| Compound | Symmetry | System | Method | Remark | Result |
|---|---|---|---|---|---|
| Zn2SnO4 | P4122 | Ru on Sn's site | hybrid DFT (HSE06) | - | shortest Ru–O separation, defect charge +1 1.89 Å; off-centre displacement of the Ru atom at charge +1 0.00 Å; shortest Ru–O separation, defect charge 0 1.96 Å; off-centre displacement of the Ru atom at charge 0 0.03 Å; shortest Ru–O separation, defect charge -1 2.02 Å; off-centre displacement of the Ru atom at charge -1 0.05 Å |
| WO3 glass | - | reaction W-O + NH3 → W-NH2 + H-O of one molecule with one W-O bond, mean from a sample of 3 typical bonds | PBE0-D3(BJ) on r2SCAN+rVV10 geometries | barely checked against measurements; a learned potential made the glass; its cells are open ones, with large voids; probably about 0.2 eV too low, to judge by coupled cluster on molecules; the search is unsure in glasses with a metal; at some sites the attacked bond doesn't fully break | E(TS) − E(free molecule) − E(empty glass) 0.83 eV |
| nickel disilicide (NiSi2) | Fm-3m | vacancy-assisted gallium migration, substitutional on the Si site, paired with a Si vacancy, chemical potentials limited by the elemental phases or spontaneous vacancy formation, competing compounds neglected | optB86b-vdW on r2SCAN geometries | the same calculation in r2SCAN missed its lab check; an upper bound; diffusion in real samples may be far faster | Ea for diffusion, equilibrium cv, Ni-rich 1.32 eV; Ea for diffusion, equilibrium cv, Si-rich 1.81 eV |
| 6-layer stack of BN in Ab Ca Ab Bc Ca Ab stacking | - | stacking notation starts at the bottom, capitals mark anions | DFT-LDA | not checked against measurements | energy of the valence band top measured from the vacuum level above -5.590 eV; EC − E_vac,top -1.807 eV |
| OH-terminated amorphous InGaZnO4 (6.9 OH nm⁻²) | - | band of the Ga-O stretch of OH bonded to Ga and W (mixed with the antisymmetric W-F stretch of F bonded to W; Ga-F stretch of F bonded to Ga and W; one mode per cell) at the reacting site after the step O-H* + WF6 → O-WF5* + HF, cell area 1.2 nm² | DFT (PBEsol) | such values missed their lab check in r2SCAN+rVV10; one small patch, and a learned potential made the glass; the product may have lower forms | harmonic wavenumber 566 cm^-1 |
| Mo segregant at the coincidence interface between Ir(111) and β-Si3N4(0001) | - | one solute per 1.60 nm² of interface, lattice-matched at 25:3 surface cells with a 30° twist, mismatch strain of 3.2% and 3.2% taken up by Si3N4 | RPBE | not checked against measurements; an idealized interface, with no sites tried inside the Si3N4 | segregation energy at the preferred site with respect to the substitutional position in bulk Ir (negative = exothermic) -0.29 eV |
| rutile titanium dioxide | P4_2/mnm | Cr_{Ti}, charge 0, spin 1, about C2 symmetry, nucleus: Cr with 6 O at 1.76 to 2.08 Å, part of the defect and with the most spin | DD-PBE0 on HSE06 geometries | not checked against measurements | CQ(⁵³Cr) 29.6 MHz |
| an O vacancy near the interface of amorphous HfO2 on amorphous Al2O3 | - | 3.0 Å into the amorphous Al2O3 from interface 1, at a site bonded to 3 Al, Fermi level at the VBM of amorphous HfO2, against O2 molecules | hybrid DFT (HSE06) | one site in one model; not converged with the cell's size; not checked against measurements | ΔEf, charge state +1 2.37 eV |
| amorphous oxide with a metal composition of In:Ga:Zn = 3:2:1 | - | Ga atom (with a share of the trapped electrons; neighbours O at 1.92, 1.94 and 1.96 Å; nearest metal In at 2.70 Å; 2.84 Å from the defect) at an O vacancy holding one H (charge -1; as H on metal; the missing O was bonded to 1 In and 2 Ga; nearest metals Ga at 1.8 Å, In at 2.4 Å, Ga at 2.8 Å, In at 3.4 Å and Ga at 3.5 Å) | HSE06 ΔSCF on r2SCAN geometries | not checked against measurements; a learned potential made the glass; it may ionize in a larger cell; metals trap two of the electrons, and in HSE06 such forms are almost never as stable as charge +1; without the cell's charged background, about 0.2 eV higher per unit of positive charge | ΔEB(Ga 2p) with respect to the pristine-film Ga average -0.98 eV |
| NbCl5 on Si(111) terminated by one H atom per surface Si atom | - | adsorbed without dissociation, 0.87/nm² | r2SCAN+rVV10 | - | length of the shortest adsorbate-to-surface Nb-H bond 2.42 Å; largest change in Nb-Cl bond length on adsorption 0.044 Å |
| pristine β-Si3N4(0001) | - | O atom (in C12H9Co2O6; bonded to C; one of 3 alike) of reacted dicobalt hexacarbonyl tert-butylacetylene (split into C12H9Co2O6 (on N and Si) and H (on N)), at a coverage of 0.67/nm² | PBEsol ΔSCF on r2SCAN+rVV10 geometries | its lab check passed, but had no case like this; the surface is metastable, as it has a lower form; other products may be lower; less sure, as electrons probably drifted into a level that the hole pulls down | O 1s core-level binding energy (CLBE, from the surface's pre-adsorption vacuum level, aligned to one measured peak) 538.45 eV |
| gaseous SiHBrI | - | name: bromoiodosilyl radical | binary-encounter-Bethe (BEB) theory on G0W0 levels//ωB97X-D3(BJ) | not checked against measurements | electron energy E_max at peak ionization cross section 56 eV |